First-principles data

| formula | space group | system | theory | remark | result |
|---|---|---|---|---|---|
| Si(100)-(2×1), with one H on each dimer atom | - | O atom (bonded to 2 Si of the surface) of reacted MoOCl4 (split into Cl4Mo (on H) and O (on Si)), coverage 0.85 per nm² | r2SCAN ΔSCF on r2SCAN+rVV10 geometries | its lab check passed, but had no case like this; other products may be lower | core-level O 1s binding energy (from the vacuum level of the adsorbate-free surface, calibrated to one measured line) 536.06 eV |
| lone Rh adatom on stepped Ag(111) at the B step (triangular microfacet) | - | - | transition-state theory on r2SCAN+rVV10 | this method missed its lab check on barriers; the adatom is metastable, as it's lower once it enters or rearranges the surface; the prefactor is assumed, and may be tenfold off; only a scale, as the barrier is under 3 kT | rate per path of descending the step by exchange (25 °C) 1.7e+12 s⁻¹; rate per path of descending the step by exchange (100 °C) 1.7e+12 s⁻¹; rate per path of descending the step by exchange (250 °C) 1.8e+12 s⁻¹; rate per path of descending the step by exchange (400 °C) 1.9e+12 s⁻¹ |
| Si₀.₅Ge₀.₅ (100) (2×1) dimer-reconstructed surface, one H per dimer atom, partly Cl-substituted (3.3 Cl/nm² in place of H) | - | recoil ejection of SiCl from the surface, 9.558 eV recoil along the outward surface normal applied to SiCl as a unit, 2 Si-Si and 1 Si-Ge surface bonds, Si 2.00 Å beneath the topmost atom, 1.22 nm² supercell, T = 0 K, single MD trajectory | r2SCAN molecular dynamics | - | rise of the SiCl (at 108.08 fs) 3.51 Å; rise of the SiCl (at 134.48 fs) 4.02 Å |
| aqueous cleavage of the Ge-O bond of Ge(GeH3)(OH)2-OGeH3 (a cluster model of germanium's native oxide) by acid hydrolysis with H3O⁺ | - | plus 3 explicit H2O, etchant conc. 1 M, proceeding associatively | r2SCAN-D4/SMD//B3LYP-D4 | this method missed its lab check; the change with temperature is unreliable; probably too high, as the hydronium must stay beside the bond | log10 of the Eyring rate per bond in s⁻¹ (80 °C, 1 mol/L of etchant) 5.4; log10 of the Eyring rate per bond in s⁻¹ (160 °C, 1 mol/L of etchant) 4.9 |
| aqueous cleavage of the Ti-N bond of Ti(OOH)(OH)2-NHTi(OH)3 (a cluster model of titanium nitride in peroxide) by OH⁻ | - | extra explicit H2O: 3, etchant: 1 mol/L, reaction type: hydrolysis | LC-ωPBE-D3(BJ)/SMD//B3LYP-D4 | this method missed its lab check; the change with temperature is unreliable; the metal has fewer neighbors than in many solids, so may react far more easily than its film; the metal may hold too few waters; ωB97M-V's barriers on metals are below measured ones; forms with a further bridge, which can be much lower, were left out | log10 of the Eyring rate per bond in s⁻¹ (80 °C, 1 mol/L of etchant) 9.2 |
| TiAl (titanium monoaluminide) | P4/mmm | L1₀, uniaxial tension along [100], other stresses relaxed | r2SCAN | this method missed its lab check; run without spin, though a magnetic state lies lower at the highest stress; in r2SCAN an instability sets in before the peak | ratio of the ideal strength to the Young's modulus 0.133 |
| amorphous InGaO_x (In/Ga = 1/5) | - | O atom (bonded to 1 In and 3 Ga; to 1 In and 2 Ga without the defect; 2.65 Å from the defect) at an O vacancy holding one H (charge -1; as H on metal; the missing O was bonded to 4 Ga; nearest metals Ga at 1.4 Å, Ga at 1.8 Å, Ga at 2.3 Å, Ga at 2.5 Å and Ga at 3.3 Å) | LAK on r2SCAN geometries | such values missed their lab check; a learned potential made the glass; it may ionize in a larger cell; metals trap two of the electrons, and in HSE06 such forms are almost never as stable as charge +1 | quadrupole coupling C_Q of ¹⁷O 2.96 MHz |
| Pt₂Si (diplatinum silicide) | I4/mmm | unsupported Ø 1.09 nm nanowire with [100] axial orientation, made, 24 atoms per unit cell, composition Pt₁₆Si₈ | r2SCAN | - | mean change in bond length on relaxing from the ideal cut -1.3 %; largest distance between nuclei across the wire 10.0 Å |
| europium-doped tetragonal HfO₂ (space group P42/nmc) with Eu on 12.5% of its cation sites and compensating vacancies on 3.12% of its O sites | - | stress-free, Hf₂₈Eu₄O₆₂ SQS supercell, one configuration | PBEsol | the same calculation in r2SCAN+rVV10 missed its lab check; the tetragonal cell is distorted, and is tetragonal only on average | energy relative to the polar Pca21 phase -16.2 meV per formula unit |
| monoclinic hafnium dioxide | - | N-Ti pair (NO–TiHf), charge 0, spin 1/2, on the O site with 3 Hf at a mean 2.08 Å, about C1 symmetry, nucleus: Ti with 6 O at 1.87 to 2.29 Å and 1 N at 1.95 Å, part of the defect, 1.95 Å from the atom with the most spin | DD-PBE0 on HSE06 geometries | this charge is never the stable one | net spin on the atom (in its Voronoi cell) -0.026 electrons |
| clean (111) surface of iridium | - | C atom (bonded to 3 H and N; one of 4 alike) of intact adsorbed Hf(NEtMe)4, at a coverage of 0.63/nm² | r2SCAN ΔSCF on r2SCAN+rVV10 geometries | its lab check passed, but had no case like this | core-level C 1s binding energy (from the Fermi level, calibrated to one measured line) 284.53 eV |
| OH⁻/N(CH₃)₄⁺ etching of the Ge-H bond of the Ge(SiH₃)₃-H cluster (model for SiGe) in water | - | 3 extra explicit H2O, [preassociated etchant] = 1 M, direct route, no adduct | LC-ωPBE-D3(BJ)/SMD//B3LYP-D4 | this method missed its lab check; in ωB97M-V/SMD it lies below a neighboring minimum, so is no barrier from that side | Gibbs energy of the second transition state relative to the separated reactants (H transfer, 25 °C) 117.7 kJ/mol |
| CH₂C(CH₂)NC(CH₂)N on the Ni/Si-terminated NiSi(010) surface (b < a < c setting) | - | - | r2SCAN+rVV10//rev-vdW-DF2 | the same calculation in rev-vdW-DF2 missed its lab check; the surface itself rearranges | formation energy (against CH4(g), NH3(g) and H2(g)) 5.36 eV |
| H-covered GaN(0001̄) surface | - | neutral P atom on N's site, fractional H surface coverage 0.75, slab supercell with 1.05 nm² surface area per side | r2SCAN+rVV10 | this method missed its lab check | segregation energy from the fifth atomic layer to the top atomic layer (a covered site) (negative if favourable) -0.41 eV; segregation energy from the fifth atomic layer to the top atomic layer (a threefold site) (negative if favourable) -1.99 eV; segregation energy from the fifth atomic layer to the third atomic layer (negative if favourable) -0.28 eV |
| AlSb (aluminium antimonide) | F4̄3m | Sb substituting for Al at the Al core of a 90° Shockley partial, Burgers vector 1/6⟨112⟩, line along ⟨110⟩, glide plane (111), core structure: glide set, with the double-period reconstruction, one defect per 17.5 Å of line | HSE06 on r2SCAN geometries | the same calculation in r2SCAN missed its lab check in Si; includes the potential of a charged line, which depends on the cell | binding energy to the dislocation (positive if they attract, charge +1) 1.37 eV; binding energy to the dislocation (positive if they attract, charge +2) 1.72 eV |
| a Si vacancy near the interface of Si3N4 on Si(111) | - | 7.0 Å into the Si from interface 1, at a site bonded to 4 Si | HISS | one site in one model; the same calculation in HSE06 missed its lab check | transition level above valence band of Si (+2/+1) 0.09 eV; transition level above valence band of Si (+1/0) 0.23 eV; transition level above valence band of Si (0/-1) 1.01 eV |